| Formula | Space group | Case | Method | Remark | Isotropic part of the ⁵¹V A tensor [MHz] | Dipolar ⁵¹V hyperfine coupling T (A∥ = a_iso + 2T) [MHz] |
|---|---|---|---|---|---|---|
| 4H-SiC | P6_3mc | P on the Si site next to vanadium on the Si site, 4H polytype, charge 0, spin 1, on the quasi-cubic site of Si and the quasi-cubic site of Si, about C1 symmetry, nucleus: V with 4 C at 2.01 to 2.06 Å, part of the defect and with the most spin | r²SCAN on HSE06 geometries | transition-metal guests' couplings missed their lab check; the orbital term is left out, and may be large | -18.5 | 7.21 |
| zircon-type HfSiO4 | - | vanadium on the Hf site, charge -2, spin 3/2, about C2v symmetry, nucleus: V with 6 O at 2.12 to 2.22 Å, part of the defect and with the most spin | HSE06 hybrid DFT | transition-metal guests' couplings missed their lab check; the orbital term is left out, and may be large | -156 | -4.35 |
| AlN | - | vanadium on the Al site, charge +1, spin 1/2, about Cs symmetry, nucleus: V with 4 N at 1.87 to 1.91 Å, part of the defect and with the most spin | PBEsol on HSE06 geometries | transition-metal guests' couplings missed their lab check; not a gapped ground state in this method; sensitive to the k-mesh; the orbital term is left out, and may be large | -78.2 | -39.6 |